First-principles data

Task: estimate the HSE06+D3(BJ) result for Zr3S2Se2Te2 (No. 156) (ordered P3m1 structure with 17% unlike-atom pairs) (remark: doubtful: it includes the strain energy of another functional's geometry).
Answer: ΔE relative to the P3m1 ordered structure (33% unlike pairs) 3.493 meV per atom

Q: What does r²SCAN-L give for Ga3PAsSb (No. 156) (ordered P3m1 structure with 25% unlike-atom pairs) (remark: doubtful: it includes the strain energy of another functional's geometry)?
A: The ΔE relative to the P3m1 ordered structure (33% unlike pairs) is -0.107 meV per atom.

Task: estimate the HSE06+D3(BJ) result for Pt3SeS3Te2 (No. 156) (ordered P3m1 structure with 17% unlike-atom pairs) (remark: doubtful: it includes the strain energy of another functional's geometry).
Answer: ΔE relative to the P3m1 ordered structure (33% unlike pairs) -0.168 meV per atom

Task: estimate the DFT-PBEsol result for FeCoRuGe (R3m) (remark: doubtful).
Answer: ΔE relative to the P3m1 ordered structure (33% unlike pairs) 0.895 meV per atom